Simulation summary

We ran r2SCAN+rVV10 on RaNi$_2$Sb$_2$ in C2/m, monoclinic and found that its ΔE$_f$ is -0.54 eV/atom.
When CsLuS$_2$ in R$\bar{3}$m, rhombohedral is calculated with r2SCAN, the ΔE$_f$ is -2.08 eV/atom.
We ran r2SCAN on Tl$_5$Te$_3$ in I4/mcm, tetragonal and found that its ΔE$_f$ is -0.35 eV/atom. As measured, Tl5Te3 (I4/mcm) has a formation enthalpy of -216.7 kJ/mol (298 K).
We ran PBE on Lu2UO6 in P42/mnm and found that its ΔE$_f$ is -3.37 eV/atom.
We ran r2SCAN on silver dichloride in Pnnm, orthorhombic and found that its ΔE$_f$ is -0.52 eV/atom.
We ran r2SCAN on Ca$_2$Pt$_3$Si$_5$ in Ibam, orthorhombic and found that its ΔE$_f$ is -0.88 eV/atom.
We ran r2SCAN+rVV10 on Cs2PbSn in C2/c and found that its ΔE$_f$ is -0.41 eV/atom.
When manganic phosphate in C2/c, monoclinic is calculated with r2SCAN+U, the ΔE$_f$ is -2.34 eV/atom.
When Mn$_3$SbO$_6$ in P1, triclinic is calculated with r2SCAN+rVV10, the ΔE$_f$ is -1.92 eV/atom.
When Si2O3(OH)2 in Cmc21 is calculated with r2SCAN+rVV10, the ΔE$_f$ is -2.35 eV/atom. Experimentally, Si2O3(OH)2 (phase not stated) has a formation enthalpy of -499.2 kcal/mol (298 K).
When potassium hexachloromanganate(II) in Im$\bar{3}$m, cubic is calculated with r2SCAN+U, the ΔE$_f$ is -2.04 eV/atom.
We ran r2SCAN+U on CuMnTeO$_6$ in P1, triclinic and found that its ΔE$_f$ is -1.26 eV/atom.
We ran r2SCAN+rVV10 on Rb$_3$Cu$_4$Br$_{12}$ in Im$\bar{3}$m, cubic and found that its ΔE$_f$ is -0.85 eV/atom.
When LiPO3 in Aem2 is calculated with HSE06, the ΔE$_f$ is -2.38 eV/atom. In experiments on LiPO3 (monoclinic, P2/c), the formation enthalpy is -1254.8 kJ/mol (298 K).
We ran PBE on indium(III) chloride in Cmc2$_1$, orthorhombic and found that its ΔE$_f$ is -1.16 eV/atom. Experimentally, InCl3 (C2/m) has a formation enthalpy of -128.4 kcal/mol, or -1.392 eV/atom (298 K).
We ran r2SCAN+U on Nd$_2$CoMnO$_6$ in P2$_1$/m, monoclinic and found that its ΔE$_f$ is -2.78 eV/atom.